Calculated properties

[HSE06 + one-dimensional multiphonon theory] ZnGaInO₄ (P2/m, No. 10), pair made of a substitutional tin impurity at the gallium site and a gallium vacancy defect (Sn_Ga–v_Ga), cation-ordered structure, total magnetic moment 2 μB for q = 0 and 1 μB for q = -1 (remark: one charge is never the lowest (negative U); the spin is unsure; the carrier changes its orbital on the way; from an extrapolated curve; other routes probably dominate; such values missed their lab check badly, and real capture can be far faster): direct multiphonon hole capture cross-section at 300 K, charge state -1 = 6e-15 cm², direct multiphonon hole capture cross-section at 150 K, charge state -1 = 7.2e-15 cm², direct multiphonon hole capture cross-section at 450 K, charge state -1 = 5.7e-15 cm², hole trapping coefficient at 300 K via direct multiphonon emission, trap charge state -1 prior to capture = 4.9e-08 cm³/s, apparent activation energy E_σ for hole capture at charge -1, from the cross-section near 300 K = 0.00 eV
[r²SCAN + one-dimensional multiphonon theory with HSE06 coupling] 4H-SiC (P63mc), C on Si's site next to F on C's site, on the hexagonal site of Si and the quasi-cubic site of C, net spin 1 μB at charge +2 and 0 μB at charge +1 (remark: may be a broken-symmetry spin state; one vibration describes it poorly; other routes probably dominate; such values missed their lab check badly, and real capture can be far faster): direct multiphonon hole capture cross-section at 300 K, charge state +1 = 3.6e-22 cm²
[r²SCAN + one-dimensional multiphonon theory with HSE06 coupling] c-Si, pair made of a tin substitutional and interstitial nickel (Sn_Si–Niᵢ), net magnetization 1 μB (q = +1), 0 μB (q = 0) (remark: the pair isn't bound at some charges; one charge would lose its carrier to a band; depends on the cell's size; such values missed their lab check badly, and real capture can be far faster): direct multiphonon hole capture cross-section at 300 K, charge state 0 = 1.6e-17 cm²
[DD-r²SCAN + one-dimensional multiphonon theory with HSE06 coupling] wurtzite AlN, substitutional silver impurity at the aluminum site (Ag_Al), net magnetization 3 μB (q = +1), 2 μB (q = 0) (remark: such values missed their lab check badly, and real capture can be far faster): direct multiphonon hole capture cross-section at 300 K, charge state 0 = 9.2e-20 cm²
[r²SCAN + one-dimensional multiphonon theory with HSE06 coupling] 3C-GaP, substitutional chlorine impurity at the phosphorus site (Cl_P), net magnetization 0 μB (q = +2), 1 μB (q = +1) (remark: one charge is never the lowest (negative U); other routes probably dominate; such values missed their lab check badly, and real capture can be far faster): direct MPE electron capture cross section at 300 K (initial charge +2) = 3.7e-21 cm²
[DD-r²SCAN + one-dimensional multiphonon theory with HSE06 coupling] alpha-Al₂O₃ (R3̄c, No. 167), pair made of a substitutional magnesium impurity at the aluminum site and an oxygen vacancy defect (Mg_Al–v_O), net magnetization 1 μB (q = 0), 0 μB (q = -1) (remark: such values missed their lab check badly, and real capture can be far faster): direct MPE electron capture cross section at 300 K (initial charge 0) = 2.6e-22 cm²
[r²SCAN + one-dimensional multiphonon theory with HSE06 coupling] β-Si₃N₄, pair made of a substitutional aluminum impurity at the silicon site and interstitial hydrogen (Al_Si–Hᵢ), overall spin moment 0 μB when the defect charge is 0, 1 μB when it is -1, metastable arrangement when it is 0 (remark: a lower electronic state was found; one charge is never the lowest (negative U); one vibration describes it poorly; from an extrapolated curve; such values missed their lab check badly, and real capture can be far faster): direct MPE electron capture cross section at 300 K (initial charge 0) = 4.4e-18 cm²
[HISS + one-dimensional multiphonon theory with HSE06 coupling] alpha-quartz SiO₂ (P3₂21, No. 154), pair made of a substitutional fluorine impurity at the oxygen site and a substitutional sulfur impurity at the oxygen site (F_O–S_O), overall spin moment 1 μB when the defect charge is 0, 0 μB when it is -1, metastable arrangement when it is -1 (remark: one charge is never the lowest (negative U); one vibration describes it poorly; depends on where the coupling is taken; such values missed their lab check badly, and real capture can be far faster): direct MPE electron capture cross section at 300 K (initial charge 0) = 1.8e-14 cm²
[HISS + one-dimensional multiphonon theory with HSE06 coupling] hexagonal La₂O₃ (P3̄m1, No. 164), substitutional nitrogen impurity at the oxygen site (N_O), net magnetization 1 μB (q = +2), 0 μB (q = +1) (remark: one charge is never the lowest (negative U); the host also self-traps holes; such values missed their lab check badly, and real capture can be far faster): direct multiphonon hole capture cross-section at 300 K, charge state +1 = 3e-21 cm²
[r²SCAN + one-dimensional multiphonon theory with HSE06 coupling] zinc-blende InP (F-43m), In on P's site, net spin 3 μB at charge +1 and 2 μB at charge 0 (remark: from an extrapolated curve; other routes probably dominate; depends on where the coupling is taken; such values missed their lab check badly, and real capture can be far faster): direct MPE electron capture cross section at 300 K (initial charge +1) = 2.4e-18 cm²
[r²SCAN + one-dimensional multiphonon theory with HSE06 coupling] bixbyite In2O3 (Ia-3), As on O's site, net spin 0 μB at charge +3 and 1 μB at charge +2, in a metastable form at charge +3 (remark: it has rearranged away from the named sites; a lower electronic state was found; one charge is never the lowest (negative U); one vibration describes it poorly; from an extrapolated curve; other routes probably dominate; such values missed their lab check badly, and real capture can be far faster): direct MPE electron capture cross section at 300 K (initial charge +3) = 3.6e-21 cm²
[HSE06 + one-dimensional multiphonon theory] wurtzite ZnO (P63mc), Ru on Zn's site, net spin 5 μB at charge +1 and 4 μB at charge 0 (remark: such values missed their lab check badly, and real capture can be far faster): direct multiphonon hole capture cross-section at 300 K, charge state 0 = 3.9e-23 cm², direct multiphonon hole capture cross-section at 150 K, charge state 0 = 2.3e-24 cm², direct multiphonon hole capture cross-section at 450 K, charge state 0 = 4.9e-22 cm², hole trapping coefficient at 300 K via direct multiphonon emission, trap charge state 0 prior to capture = 3.5e-16 cm³/s, apparent activation energy E_σ for hole capture at charge 0, from the cross-section near 300 K = 0.15 eV